DFT results

Formula, Symmetry, System, Theory, Result
AlIn4CuSe8, P-42m, -, HSE06, theoretical minimum direct energy gap 1.330 eV
NiFeTiSi2, I-4m2, -, PBEsol, average volume per atom 12.6 Å3/atom
Sr2Ag2PAs, P-6m2, -, HSE06, theoretical minimum direct energy gap 0.562 eV; orientationally averaged effective hole mass (harmonic average) 0.092 mₑ
Ag2PdY3, P-3m1, -, PBEsol, average volume per atom 22.2 Å3/atom
Ge2Si2C, R3m, +1.2% biaxial strain in the (0001) plane, PBEsol, average volume per atom 17.0 Å3/atom
AlGa2B2As5, R3m, -, r2SCAN, enthalpy of formation -0.15 eV/atom
Cd2GeSiBi4, I-4, -, PET-MAD-S 1.6 (machine-learned potential), bulk elastic modulus 41 GPa
W2NbTaC2, Pm, -, LDA, D(E) averaged from about 0.2 eV below to about 0.2 eV above E_F 0.395 states/eV per atom